Calculated properties

formula & symmetry & case & functional & remark & result \\
\hline
LaPt$_{6}$Ga$_{4}$ & #187 & - & r2SCAN & - & length of lattice vector a 7.311 Å; cell length c 3.980 Å \\
A15 Mo$_{3}$Ge & - & $\mathrm{Co_{Ge}}$, Co doping level: 25% & PBEsol & - & length of lattice vector a 4.890 Å; ⟨d⟩ from the doped site to its 12 NNs 2.709 Å; volumetric strain based on volume per atom -1.097 % \\
ordered In$_{0.75}$Ga$_{0.25}$Se & #160 & $\mathrm{Bi_{Se}}$ (site 3 of 4), 1/16 substitution & r2SCAN+D3(BJ) & - & length of lattice vector a 4.005 Å; cell length c 49.46 Å; ⟨d⟩ from the doped site to its 3 NNs 2.680 Å; volumetric strain based on volume per atom 1.297 % \\
ZrWC2 & P3 & - & r2SCAN & - & length of lattice vector a 5.382 Å; cell length c 5.999 Å \\
theta-Al2O3 & C2/m & Mg substituting for Al (6-fold site), 1 in 12 & r2SCAN & - & length of lattice vector a 11.89 Å; lattice parameter b 2.933 Å; cell length c 5.629 Å; ⟨d⟩ from the doped site to its 6 NNs 2.051 Å; volumetric strain based on volume per atom 1.941 % \\
Cd$_{2}$HgS$_{2}$Se & #119 & - & r2SCAN & - & length of lattice vector a 4.239 Å; cell length c 17.90 Å \\
BaMg$_{6}$Ag$_{2}$ & #123 & $\mathrm{In_{Mg}}$ (site 2 of 3), In doping level: 8.33% & r2SCAN & doubtful: the k-mesh, or the interpolation on it, may be too coarse & length of lattice vector a 4.530 Å; cell length c 10.89 Å \\
Ta4Ti3C7 & R3m & Ag substituting for Ti (site 3 of 3), 11.1% Ag & r2SCAN & - & length of lattice vector a 3.135 Å; cell length c 53.65 Å; ⟨d⟩ from the doped site to its 6 NNs 2.356 Å; volumetric strain based on volume per atom 1.431 % \\